compound  symmetry  theory  result
C10H24CoN2O16S2  P-1, No. 2  r2SCAN+U+rVV10  density of states effective mass for electrons 6.0 mₑ; effective density of states in the conduction band at 300 K 3.7e+20 cm⁻³; energy difference from the first conduction band to the next with the same spin 0.01 eV; energy offset to the CBM of the other spin channel 0.00 eV; hole effective mass m_h* 8.5 mₑ; DOS effective mass m*_DOS (holes) 7.1 mₑ
KMnGa2(PO4)3·2H2O  C2/c, No. 15  r2SCAN+U  density of states effective mass for electrons 0.30 mₑ; effective density of states in the conduction band at 300 K 4.1e+18 cm⁻³; energy difference from the first conduction band to the next with the same spin 1.50 eV; energy offset to the CBM of the other spin channel 0.11 eV; hole effective mass m_h* 44 mₑ; DOS effective mass m*_DOS (holes) 11 mₑ
La12Co5Rh  C2/m  r2SCAN+rVV10  minimum La–Co interatomic distance 2.74 Å; minimum La–Rh interatomic distance 2.84 Å
Mg30MnFeO32  P4/mmm, No. 123  r2SCAN+U  E_form -2.96 eV per atom